SiC2N4 in Pn-3m, +3% biaxial strain in the (001) plane / hybrid DFT (HSE06) / calculated Eg: 5.61 eV
MgTiO₃ in #99 / DFT (LDA) (remark: doubtful: it includes the strain energy of another functional's geometry) / heat of formation: -3.04 eV/atom [experimental value: MgTiO3 (geikielite, R-3): formation enthalpy = -375.8 kcal/mol]
Ni₅AgIn₉ in #157 / HSE12s / atomic volume: 18.2 Å^3/atom
V2TiMoS8 in Pmm2 / HISS / max. atomic spin moment ms: 1.359 μ_B